Computed values

* amorphous InGaZnO$_{4}$ generated with a cooling rate of 270 K/ps, O atom (bonded to 1 In, 1 Ga and 2 Zn; 3.86 Å from the defect) at interstitial H (charge -1; as H on metal; nearest metals Zn at 1.7 Å, In at 2.0 Å, Zn at 2.1 Å, Ga at 2.7 Å and Ga at 3.4 Å): r2SCAN (remark: such values missed their lab check; a learned potential made the glass; usually not the lowest form at this charge) quadrupole coupling C_Q of ¹⁷O -2.21 MHz, field-gradient asymmetry η 0.59